At the PBEsol0+SOC level, Cd$_2$Pb$_2$SeTe$_3$ (space group R3m) shows a calculated minimum direct energy gap of 1.828 eV.